Calculations on Sc₅AsSe₄ in Immm, #71 with DFT-PBEsol yield an average DOS within approximately ±0.2 eV of the Fermi level of 0.514 states/eV per atom.

With mTASK, we obtain for MoPt2Se6 in C2/m an average DOS within approximately ±0.2 eV of the Fermi level of 0.280 states/eV per atom, a spin polarisation in the vicinity of the Fermi level of 65.24 % and a largest atomic spin magnetic moment of 2.368 μ_B.

Calculations on MnPtCo₂ in Pmmm, #47 with DFT-r2SCAN (remark: not the ground state; doubtful: it relaxed to a cell whose proportions differ from the given one's by over 8%) yield an average DOS within approximately ±0.2 eV of the Fermi level of 0.812 states/eV per atom, a mean carrier speed at the Fermi energy of 2.967 10⁵ m/s, a spin polarisation in the vicinity of the Fermi level of -61.71 %, a largest atomic spin magnetic moment of 3.801 μ_B and a local orbital moment on the most magnetic species of 0.017 μ_B.

Calculations on Sb₂CuTe₄ in P3m1, #156 (in the Sb₂AgTe₄ lattice) with rev-vdW-DF2 yield an average DOS within approximately ±0.2 eV of the Fermi level of 0.491 states/eV per atom.

Calculations on Hg₂Zn₃S₄Te in Imm2, #44 ((001) biaxial strain, ε = -0.8%) with DFT-PBEsol yield an average DOS within approximately ±0.2 eV of the Fermi level of 0.037 states/eV per atom, a total energy per atom referenced to zero strain of 0.680 meV per atom and a mean in-plane stress σ∥ (positive = tensile) of -0.522 GPa.

Calculations on Ru₆Zr₂C in Fm-3m, #225 (in the Ti₂Ru₆C lattice) with DFT-r2SCAN yield an average DOS within approximately ±0.2 eV of the Fermi level of 0.683 states/eV per atom.

With DFT (LDA), we obtain for AlCu₃ in Pm-3m, #221 (in the Ni₃Al lattice) an average DOS within approximately ±0.2 eV of the Fermi level of 0.272 states/eV per atom and a mean carrier speed at the Fermi energy of 11.03 10⁵ m/s.

Calculations on Hf2PdAs4 in P-4m2 (+0.75% shear strain between [110] and [001]) with rMS-RPBEl yield an average DOS within approximately ±0.2 eV of the Fermi level of 0.336 states/eV per atom.

With DFT-r2SCAN, we obtain for InCd₂Sc₃ in P4/mmm, #123 ((100) biaxial strain, ε = -1.2%) an average DOS within approximately ±0.2 eV of the Fermi level of 0.847 states/eV per atom, a total energy per atom referenced to zero strain of 1.357 meV per atom and a mean in-plane stress σ∥ (positive = tensile) of -0.719 GPa.

Calculations on Zn₂Pd₄Sc₃ in C2/m, #12 with HISS+SOC yield an average DOS within approximately ±0.2 eV of the Fermi level of 0.358 states/eV per atom.

Calculations on Ru₃Mo in Pmm2, #25 (+2% uniaxial strain parallel to [010]) with DFT-r2SCAN yield an average DOS within approximately ±0.2 eV of the Fermi level of 0.900 states/eV per atom, a mean carrier speed at the Fermi energy of 4.703 10⁵ m/s, a total energy per atom referenced to zero strain of 8.649 meV per atom and an axial stress under uniaxial loading (tensile positive) of 9.836 GPa.

With WC, we obtain for Mn₂WGe in P4/mmm, #123 ((001) biaxial strain, ε = +0.75%) an average DOS within approximately ±0.2 eV of the Fermi level of 0.437 states/eV per atom and a mean carrier speed at the Fermi energy of 3.376 10⁵ m/s.

Calculations on GeS in Amm2, #38 with r2SCAN+rVV10 yield an average DOS within approximately ±0.2 eV of the Fermi level of 0.060 states/eV per atom.

Calculations on FeB₂ in Pmmn, #59 with DFT-PBEsol yield an average DOS within approximately ±0.2 eV of the Fermi level of 0.292 states/eV per atom.

Calculations on Hg2Cd2S3Te in P4mm with DFT-HSE06 yield an average DOS within approximately ±0.2 eV of the Fermi level of 0.116 states/eV per atom.

Calculations on Hf5Mn4Co in P4/mmm with DFT-HSE06 (remark: doubtful: it relaxed to a cell whose proportions differ from the given one's by over 8%) yield an average DOS within approximately ±0.2 eV of the Fermi level of 0.426 states/eV per atom, a spin polarisation in the vicinity of the Fermi level of 4.46 % and a largest atomic spin magnetic moment of 4.287 μ_B.

Calculations on In2CuGeO5 in P3m1 with DFT (LDA) yield an average DOS within approximately ±0.2 eV of the Fermi level of 0.371 states/eV per atom.

Calculations on CdVO3 in I4/mcm with WC yield an average DOS within approximately ±0.2 eV of the Fermi level of 0.430 states/eV per atom, a spin polarisation in the vicinity of the Fermi level of 63.44 % and a largest atomic spin magnetic moment of 0.908 μ_B.

Calculations on SnSc₅ZrAl in Amm2, #38 (in the MgZrSc₅Sn lattice) with DFT-HSE06 yield an average DOS within approximately ±0.2 eV of the Fermi level of 1.035 states/eV per atom.

Calculations on NbSrPO₂ in P4/mmm, #123 with DFT-PBEsol yield an average DOS within approximately ±0.2 eV of the Fermi level of 0.117 states/eV per atom.

Calculations on PdFe₃ in Immm, #71 with revTPSS yield an average DOS within approximately ±0.2 eV of the Fermi level of 0.747 states/eV per atom, a mean carrier speed at the Fermi energy of 3.542 10⁵ m/s, a spin polarisation in the vicinity of the Fermi level of -63.21 % and a largest atomic spin magnetic moment of 2.746 μ_B.

Calculations on CuCr₂Zr₃ in Cmmm, #65 with DFT-r2SCAN yield an average DOS within approximately ±0.2 eV of the Fermi level of 0.895 states/eV per atom, a spin polarisation in the vicinity of the Fermi level of -47.77 % and a largest atomic spin magnetic moment of 3.013 μ_B.

With DFT-PBEsol, we obtain for In₄NiLa₂Ge₂ in I4/mmm, #139 an average DOS within approximately ±0.2 eV of the Fermi level of 0.398 states/eV per atom.

Calculations on Ta2Co6B in Fm-3m (no spin) with WC yield an average DOS within approximately ±0.2 eV of the Fermi level of 0.772 states/eV per atom.

With DFT-r2SCAN, we obtain for Al₂In₆O in Fm-3m, #225 (in the Y₆Al₂O lattice) an average DOS within approximately ±0.2 eV of the Fermi level of 0.436 states/eV per atom.

Calculations on Ti2FeCo2 in Immm with DFT-r2SCAN (remark: doubtful) yield an average DOS within approximately ±0.2 eV of the Fermi level of 0.958 states/eV per atom, a spin polarisation in the vicinity of the Fermi level of -17.97 % and a largest atomic spin magnetic moment of 2.568 μ_B.

Calculations on A15 Nb₃Sb (+2% uniaxial strain parallel to [001]) with DFT-r2SCAN yield an average DOS within approximately ±0.2 eV of the Fermi level of 0.502 states/eV per atom, a total energy per atom referenced to zero strain of 6.109 meV per atom and an axial stress under uniaxial loading (tensile positive) of 5.398 GPa.

Calculations on CuPd₆ in R-3, #148 with DFT-PBEsol yield an average DOS within approximately ±0.2 eV of the Fermi level of 1.808 states/eV per atom, a Voigt–Reuss–Hill shear modulus of 53.20 GPa, an isotropic Young's modulus in the Voigt–Reuss–Hill (VRH) scheme of 146.5 GPa, an elastic stiffness coefficient c11 of 290.6 GPa, an elastic stiffness coefficient c12 of 161.6 GPa and an elastic stiffness coefficient c13 of 144.3 GPa.

Calculations on hcp Ru with DFT-PBEsol yield an average DOS within approximately ±0.2 eV of the Fermi level of 0.788 states/eV per atom and a mean carrier speed at the Fermi energy of 6.604 10⁵ m/s.

Calculations on RuMn₄Ge in Cmmm, #65 with DFT-HSE06 yield an average DOS within approximately ±0.2 eV of the Fermi level of 0.445 states/eV per atom, a spin polarisation in the vicinity of the Fermi level of -31.00 % and a largest atomic spin magnetic moment of 4.284 μ_B.

Calculations on Ni₃LuSi₂ in P6/mmm, #191 ((0001) biaxial strain, ε = +0.5%) with MGGAC yield an average DOS within approximately ±0.2 eV of the Fermi level of 0.608 states/eV per atom.

With DFT-HSE06, we obtain for Bi₄Cu₂Ag in R-3m, #166 (pressure: 6 GPa) an average DOS within approximately ±0.2 eV of the Fermi level of 0.365 states/eV per atom.